Formula & Case & Functional & Remark & Result \\
\hline
gas-phase reaction Hf(CH3O)(MeCp)2(CH3) + HOSiH2OSiH2OH → Hf(OSiH2OSiH2OH)(CH3O)(MeCp)(CH3) + MeCpH & path: direct proton transfer from the second OH; second reactant: a molecular model of a pair of neighbouring silanols; surface modeled: silica; MeCpH: 1-methylcyclopentadiene & r2SCAN-D4//ωB97X-D3(BJ) & not checked against measurements; part of the path wasn't followed, so the barrier may be higher & enthalpy of the singlet transition state for step 1 of 2 relative to the separated reactants at 298 K 7.2 kJ mol⁻¹ \\
the gas-phase protolysis HfI4 + (CH3)2NNH2 → Hf(CH3N(CH3)NH)I3 + HI & - & PBE0-D3(BJ)//ωB97X-D3(BJ) & the same calculation in ωB97M-V missed its lab check on activation energies & enthalpy of the singlet transition state for step 2 of 2 relative to the separated reactants at 298 K -17.6 kJ mol⁻¹ \\
the gas-phase oxidative addition NiCl2 + N2H4 → Ni(NH2)2Cl2 & - & ωB97M-V//ωB97X-D3(BJ) (ωB97X-V for some structures) & this method missed its lab check on activation energies; spin-contaminated; part of the path wasn't followed, so the barrier may be higher & 298 K enthalpy of the transition structure on the singlet PES relative to infinitely separated reactants 148.8 kJ mol⁻¹ \\
homogeneous gas reaction in which Co(CH$_2$CHCH$_2$)(CO)$_2$ oxidatively adds HI to afford CoH(CH$_2$CHCH$_2$)I(CO)$_2$ & - & ωB97M-V//ωB97X-D3(BJ) & this method missed its lab check on activation energies & enthalpy of the singlet transition state for step 2 of 2 relative to the separated reactants at 298 K -9.0 kJ mol⁻¹ \\
gas-phase addition reaction of OsO$_4$ with BCl$_3$ giving OsO$_3$(BCl$_2$O)Cl & - & ωB97M-V//ωB97X-D3(BJ) & not checked against measurements; DFT didn't confirm the whole path & enthalpy of the singlet transition state for step 1 of 2 relative to the separated reactants at 298 K 24.7 kJ mol⁻¹ \\
Ti(CH$_3$)Cl$_3$ + Zn(C$_2$H$_5$)$_2$ → Ti(C$_2$H$_5$)(CH$_3$)Cl$_2$ + Zn(C$_2$H$_5$)Cl (gas-phase ligand exchange) & - & PBE0-D3(BJ)//ωB97X-D3(BJ) & not checked against measurements; the saddle lies below the separated products; part of the path wasn't followed, so the barrier may be higher & 298 K enthalpy of the transition structure on the singlet PES relative to infinitely separated reactants -2.7 kJ mol⁻¹ \\